Q: What does B2GP-PLYP-D3(BJ)//ωB97X-D3(BJ) give for the gas-phase dissociation FeCp(SiH3)(CO) → FeCp(SiH3) + CO (remark: not checked against measurements; spin-contaminated)?
A: The bond dissociation energy at 0 K is 1.43 eV.

Task: estimate the r²SCAN-D4//ωB97X-D3(BJ) result for the gas-phase dissociation Mo(PhEt) → Mo + PhEt (PhEt: ethylbenzene) (remark: not checked against measurements).
Answer: bond dissociation energy at 0 K 0.73 eV